We ran r2SCAN+rVV10 with HSE06 band edges on Al incorporated on the Sn sublattice in SnAu₂SrSe₄ in I222 (at the defect's most favorable μ limit) and found that its formation energy with Fermi level at valence band top (charge 0) is 0.40 eV and its formation energy with Fermi level at valence band top (charge -1) is 0.44 eV.
We ran r2SCAN with HSE06 band edges on Mg incorporated on the Ga sublattice in Ga₅As₃S₃ in Pmm2 (Wyckoff position 2g (0, 0.35, 0.03), chemical potential limit giving the lowest defect formation energy) (remark: further charges may be stable) and found that its formation energy with Fermi level at valence band top (charge 0) is 1.21 eV and its formation energy with Fermi level at valence band top (charge -1) is 1.70 eV.